Calculated properties

We ran RPBE on the O interstitial at the Σ5 (310)[001] symmetric tilt GB of L12 Al3Sc (solute coverage 0.95 atoms/nm²) (remark: not checked against measurements) and found that its E_seg (best site, relative to the matching site in bulk Al3Sc, negative if bound) is -0.80 eV.